Calculated properties

SiSSe (space group P3m1), on the lattice of GeSSe by LDA => K_0 34 GPa